Ru7Co (Fm-3m), +1.6% biaxial strain in the (001) plane
functional: WC
density of states N(E) averaged over approximately E<sub>F</sub> ± 0.2 eV: 1.107 states/eV per atom

Al<sub>2</sub>Ga<sub>3</sub>N<sub>2</sub>Sb<sub>3</sub> (Cm)
functional: r2SCAN
D<sub>calc</sub>: 5.415 g/cm³
mean distance to the closest neighbouring atom: 2.174 Å
lattice parameter along the a axis: 20.06 Å
lattice parameter b: 3.814 Å
cell parameter along the c axis: 5.465 Å
angle between the a and c axes of the conventional cell: 105.7 °